Task: estimate the r2SCAN result for 4H-SiC:Zn (P63mc, [Zn] = 1.3×10²¹ cm⁻³, 2.78% of C sites) (periodic array of neutral dopants, site beside 4 Si (hexagonal), at the undoped r2SCAN lattice, a competing form, moved to the site beside 4 Si (quasi-cubic), site symmetry 3m) (remark: not checked against measurements).
Answer: energy relative to the preferred form with site symmetry 3m 0.04 eV, mean nearest-neighbor distance of Zn 2.142 Å, shortest nearest-neighbor distance of Zn 2.115 Å, longest nearest-neighbor distance of Zn 2.151 Å, displacement of Zn from the lattice site 0.07 Å and magnetic moment per dopant 0.20 μB